otherwise H-covered Si(001)-2×1, with one C atom just under the site, reaction SiH2Cl2(g) → SiH2Cl* + Cl* (dissociative adsorption) at the two atoms of one dimer (bare Si and bare Si), 2.36 nm² cell by transition-state theory on rev-vdW-DF2//r2SCAN+rVV10 (remark: r2SCAN+rVV10 missed its lab check on barriers) => log10 of the rate constant of crossing the barrier in s⁻¹ (from the adsorbed state, 800 °C) 11.5, log10 of the rate constant of crossing the barrier in s⁻¹ (from the adsorbed state, 1000 °C) 11.6
OH-covered amorphous SiO2 (4.1 nm⁻²), etch step (*O)2SiF(OH) + HF(g) + HF(g) → (*O)SiF2(OH) + *OH + HF(g) (HF breaking the Si-O back bond, with a second HF as the proton's relay), site with one Si atom initially bonded to one F (1.59 Å) and three O (1.59, 1.61, 1.63 Å), 1.45 nm² surface cell by transition-state theory on RPBE//r2SCAN+rVV10 (remark: r2SCAN+rVV10 missed its lab check on barriers; one patch of a glass that a learned potential made; one site of one small amorphous model; the reference surface relaxed to a lower form; the surface is metastable, as it has a lower form) => log10 of the rate constant of crossing the barrier in s⁻¹ (from the adsorbed state, 25 °C) -4.8, log10 of the rate constant of crossing the barrier in s⁻¹ (from the adsorbed state, 250 °C) 2.1
clean (101) facet of anatase TiO2, reaction Hf(NMe2)3* → Hf(NMe2)2* + NMe2* (further dissociation; following Hf(NMe2)4 → Hf(NMe2)3* + NMe2*; the grafted Hf is bonded to three O of the surface), slab model with a 1.16 nm² lateral cell by transition-state theory on rev-vdW-DF2//r2SCAN+rVV10 (remark: not checked against measurements) => log10 of the rate constant of crossing the barrier in s⁻¹ (100 °C) -18.5, log10 of the rate constant of crossing the barrier in s⁻¹ (200 °C) -11.8, log10 of the rate constant of crossing the barrier in s⁻¹ (300 °C) -7.5, log10 of the rate constant of crossing the barrier in s⁻¹ (400 °C) -4.5
otherwise H-saturated Si(001)(2×1), reaction SiHCl3(g) → SiHCl2* + Cl* (dissociative adsorption; SiHCl2 goes to the Ge atom and Cl to the Si atom) at neighbouring atoms of two dimers in one row (bare Si and bare Ge), slab model with a 2.36 nm² lateral cell by transition-state theory on HSE06-D3(BJ)//r2SCAN+rVV10 (remark: r2SCAN+rVV10 missed its lab check on barriers) => log10 of the rate constant of crossing the barrier in s⁻¹ (from the adsorbed state, 800 °C) 10.9, log10 of the rate constant of crossing the barrier in s⁻¹ (from the adsorbed state, 1000 °C) 11.1
F-covered Nb(110) (7.3 F atoms per nm² on the terrace), etch step *NbOF + *F → NbOF2(g) (the Nb is an adatom, and takes F from the terrace), periodic surface cell, 1.23 nm² in area by transition-state theory on r2SCAN+rVV10 (remark: not checked against measurements; the products lie above the transition state) => log10 of the rate constant of crossing the barrier in s⁻¹ (25 °C) -1.6, log10 of the rate constant of crossing the barrier in s⁻¹ (250 °C) 4.8, log10 of the rate constant of crossing the barrier in s⁻¹ (600 °C) 8.2
clean GaAs(110), reaction Al(CH3)3(g) → Al(CH3)2* + CH3* (dissociative adsorption; Al(CH3)2 goes to the Ga atom and CH3 to the As atom) at two top atoms that surface each other across a trough (bare Ga and bare As), 1.35 nm² cell by transition-state theory on r2SCAN+rVV10 (remark: this method missed its lab check on barriers) => log10 of the rate constant of crossing the barrier in s⁻¹ (from the adsorbed state, 400 °C) -3.6, log10 of the rate constant of crossing the barrier in s⁻¹ (from the adsorbed state, 550 °C) -0.5, log10 of the rate constant of crossing the barrier in s⁻¹ (from the adsorbed state, 700 °C) 1.7
clean Si(001)-2x1 with its in-plane lattice constant changed by +1.5%, reaction Te (adatom) + Si (top layer) → Te (top layer) + Si (adatom) (an adatom's exchange into the top layer), slab model with a 2.44 nm² lateral cell by transition-state theory on r2SCAN+rVV10 (remark: not checked against measurements; a bare dimer is flat rather than buckled in some state; a lower path may exist; a structure isn't fully relaxed; on this stretched face a flat dimer may be lower) => log10 of the rate constant of crossing the barrier in s⁻¹ (400 °C) -4.6, log10 of the rate constant of crossing the barrier in s⁻¹ (600 °C) -0.5, log10 of the rate constant of crossing the barrier in s⁻¹ (800 °C) 2.1, log10 of the rate constant of crossing the barrier in s⁻¹ (1000 °C) 3.9
hydroxylated β-Ga2O3 substrate, (010) face, OH site density 5.8 nm^-2 (terminal) and 5.8 nm^-2 (bridging), reaction O-H* + Sn(tBu)(NMe2)3 → O-Sn(tBu)(NMe2)2* + HNMe2 (first ligand exchange), slab model with a 1.37 nm² lateral cell by transition-state theory on ωB97M-V//r2SCAN+rVV10 (remark: r2SCAN+rVV10 missed its lab check on barriers; other bonds change too) => log10 of the rate constant of crossing the barrier in s⁻¹ (from the adsorbed state, 100 °C) 9.9, log10 of the rate constant of crossing the barrier in s⁻¹ (from the adsorbed state, 200 °C) 10.4, log10 of the rate constant of crossing the barrier in s⁻¹ (from the adsorbed state, 300 °C) 10.7, log10 of the rate constant of crossing the barrier in s⁻¹ (from the adsorbed state, 400 °C) 11.0
Ge(100)-(2×1), with one H on each dimer atom, reaction Ge-H* + ZnEt2 → Ge-ZnEt* + C2H6 (ligand exchange on a hydrogen-ended surface), 1.28 nm² cell by transition-state theory on ωB97M-V//r2SCAN+rVV10 with a CCSD(T) cluster correction (remark: not checked against measurements) => log10 of the rate constant of crossing the barrier in s⁻¹ (from the adsorbed state, 100 °C) -5.5, log10 of the rate constant of crossing the barrier in s⁻¹ (from the adsorbed state, 200 °C) -1.6, log10 of the rate constant of crossing the barrier in s⁻¹ (from the adsorbed state, 300 °C) 0.9, log10 of the rate constant of crossing the barrier in s⁻¹ (from the adsorbed state, 400 °C) 2.7
F-covered Cu(100) (3.9 F atoms per nm² on the terrace), etch step *CuF + *F → CuF2(g) (the Cu is an adatom, and takes F from the terrace), periodic surface cell, 1.01 nm² in area by transition-state theory on rev-vdW-DF2//r2SCAN+rVV10 (remark: not checked against measurements; a higher saddle may lie on the way; the products lie above the transition state) => log10 of the rate constant of crossing the barrier in s⁻¹ (25 °C) 10.1, log10 of the rate constant of crossing the barrier in s⁻¹ (250 °C) 11.3, log10 of the rate constant of crossing the barrier in s⁻¹ (600 °C) 11.9
otherwise H-saturated Si(001)(2×1), reaction Si2H6(g) → SiH3* + SiH3* (dissociative adsorption; SiH3 goes to the As atom and SiH3 to the Si atom) at the two atoms of one dimer (bare Si and bare As), slab model with a 2.36 nm² lateral cell by transition-state theory on r2SCAN+rVV10 (remark: this method missed its lab check on barriers) => log10 of the rate constant of crossing the barrier in s⁻¹ (from the adsorbed state, 800 °C) 10.5
β-Si3N4(0001) terminated with 6.0 NH2 and 6.0 NH groups per nm², reaction N-H* + Ti(NMe2)4 → N-Ti(NMe2)3* + HNMe2 (first ligand exchange), slab model with a 1.50 nm² lateral cell by transition-state theory on rev-vdW-DF2//r2SCAN+rVV10 (remark: r2SCAN+rVV10 missed its lab check on barriers) => log10 of the rate constant of crossing the barrier in s⁻¹ (from the adsorbed state, 100 °C) -2.4, log10 of the rate constant of crossing the barrier in s⁻¹ (from the adsorbed state, 200 °C) 0.8, log10 of the rate constant of crossing the barrier in s⁻¹ (from the adsorbed state, 300 °C) 2.9, log10 of the rate constant of crossing the barrier in s⁻¹ (from the adsorbed state, 400 °C) 4.4